Calculated properties

(111) Zr6In2N surface in Fm-3m, no. 225, 5.1 Å thick
functional: r2SCAN
remark: doubtful
density of states N(E) averaged over approximately EF ± 0.2 eV: 1.234 states/eV per atom

YScGe2 in Pmc21
functional: rMS-RPBEl
remark: doubtful: it includes the strain energy of another functional's geometry
formation energy per atom: -0.88 eV/atom

Ga3P2As in P3m1, no. 156, neutral Ga self-interstitial (Ga_i), 48-atom supercell, referenced to the pure elements
functional: HSE06
remark: doubtful: it includes the strain energy of another functional's geometry
defect formation energy: 3.43 eV

SrAgGe3 in I4mm, no. 107, neutral Ag vacancy defect (VAg), supercell of 25 atoms
functional: optPBE-vdW
density of states N(E) averaged over approximately EF ± 0.4 eV: 0.335 states/eV per atom

(11-20) TiCuAl surface in P-6m2, no. 187, 4.2 Å thick
functional: PBEsol
density of states N(E) averaged over approximately EF ± 0.2 eV: 1.262 states/eV per atom

(11-20) Y2CN2O2 surface in P-3m1, no. 164, 7.4 Å thick
functional: r2SCAN+rVV10
electron affinity χ: 1.34 eV

Ca4MgTe5 in R-3m, no. 166, neutral Te vacancy defect (VTe) (site 1 of 3), supercell of 30 atoms
functional: r2SCAN
average outward breathing displacement of the defect's nearest neighbours: -0.085 Å
maximum displacement of a host atom from its unrelaxed position: 0.085 Å

HfSnSi2O8 in Cmmm, neutral Hf-on-Sn antisite, 48-atom cell, from the pure elements
functional: rev-vdW-DF2
remark: doubtful: it includes the strain energy of another functional's geometry
defect formation energy: -5.51 eV

CsMnCl3 in Pm-3m
functional: r2SCAN+rVV10
largest on-site spin moment: 4.513 Bohr magnetons

CsMg4Bi3 in P4/mmm, no. 123, neutral interstitial O (O_i), supercell of 32 atoms
functional: HSE06
calculated largest Eg near the Fermi energy: 0.676 eV
calculated ε(lowest unoccupied) − ε(highest occupied): 0.676 eV

(110) CdGeN2 surface in I-42d, no. 122, 3.5 Å thick
functional: PBEsol+D3(BJ)
electron affinity χ: 4.13 eV

AlGa3Si2O10 in Cm, no. 8
functional: r2SCAN
mean Al–neighbor distance (6 nearest neighbors): 1.956 Å
mean Ga–neighbor distance (6 nearest neighbors): 2.013 Å

(110) RuIr5Ga4 surface in P4/mmm, no. 123, 8.0 Å thick
functional: PBEsol
surface energy per unit area: 2.02 J m⁻²

(100) In2Ga3AsSb4 surface in Imm2, no. 44, 4.4 Å thick
functional: HSE03
calculated lowest direct bandgap: 1.198 eV

(110) Mg3Sc4Al surface in P4/mmm, no. 123, 12.3 Å thick
functional: PBEsol
vacuum work function: 3.88 eV

V5Al4 in I4/mmm, no. 139
functional: HISS
density of states N(E) averaged over approximately EF ± 0.2 eV: 0.345 states/eV per atom

BaMgAsH in P4/nmm, no. 129
functional: BEEF-vdW
elastic Debye temperature θD: 278.2 K

SnGeS2Se2 in P21/m, sheet, 3 layers
functional: HISS
calculated VBM–CBM gap: 1.32 eV

CdAt2 in P-3m1, no. 164, 2D form, 3-layer slab
functional: HSE06+D3
calculated VBM–CBM gap: 2.41 eV

(001) LiUN2 surface in I4_1/amd, no. 141, 8.3 Å thick
functional: r2SCAN
IP: 2.16 eV

Sc6As2PSb3 in C2/m, no. 12
functional: SOGGA11
formation energy per atom: -1.40 eV/atom

A15 Nb3In, vanadium substituting for In, site fraction 1/8
functional: r2SCAN
density of states N(E) averaged over approximately EF ± 0.4 eV: 1.134 states/eV per atom

(010) MgY3Pd2CuAl2 surface in Amm2, no. 38, 6.2 Å thick
functional: r2SCAN
density of states N(E) averaged over approximately EF ± 0.2 eV: 0.689 states/eV per atom

Sc3P in Pnma, neutral P vacancy, 32-atom cell, Sc-rich
functional: r2SCAN+rVV10
defect formation energy: 0.85 eV

TaNb7P8 in Cmm2
functional: PBEsol+DMFT
highest long-lived on-site d-electron moment in the paramagnetic (PM) phase: 0.098 Bohr magnetons
largest instantaneous d-shell moment m_inst: 1.718 Bohr magnetons

VAl5, (10-10) slab, ~13 Å thick ({11-20} of the parent hexagonal lattice), outermost Al replaced by Ga
functional: PBEsol
density of states N(E) averaged over approximately EF ± 0.2 eV: 0.505 states/eV per atom
spin polarization near EF: -11.94 %
largest on-site spin moment: 2.067 Bohr magnetons

Ga6AlAs6Sb in R3m, no. 160
functional: r2SCAN
lattice parameter along the a axis: 4.057 Å
lattice constant c: 69.57 Å

(100) Cd2ZnTe3 surface in C2, no. 5, 6.7 Å thick
functional: HISS+SOC
calculated lowest direct bandgap: 2.512 eV

SrAuBi in P63mc, (11-20) surface, 7.2 Å film
functional: r2SCAN
electron affinity χ: 3.65 eV

HfTiMoNi in F-43m, no. 216
functional: r2SCAN+rVV10
density of states N(E) averaged over approximately EF ± 0.4 eV: 0.570 states/eV per atom

AuGaBrI3 in P1, no. 1
functional: HSE06+D3(BJ)
me*: 0.41 mₑ

RbVN2 in Fd-3m, no. 227
functional: PBE0
calculated largest Eg near the Fermi energy: 1.927 eV
calculated ε(lowest unoccupied) − ε(highest occupied): 1.927 eV